surface reaction CoH(PF3)4(ads) → Co(PF3)4(ads) + H(ads) on Co/Si-terminated CoSi(100) initially covered with 3.8 I adatoms per nm², surface cell area 1.56 nm²; rev-vdW-DF2 (remark: the search may have missed a lower arrangement of the layer); cobalt-hydrogen distance in the activated complex (bond being broken) 2.17 angstrom; magnitude of the imaginary frequency at the transition state in the rigid-slab approximation 384 cm^-1; q_Bader(ads) at the TS -0.70 e; ΔE_ZPE‡ for the forward reaction -0.13 eV